## added indium atom in densified amorphous SiO2, charge state +3, ground-state site in each structural model, averaged over models
r2SCAN results
remark: this method missed its lab check; the glass is a bond-switching model
shortest In–X distance (X = any atom): 2.04 angstrom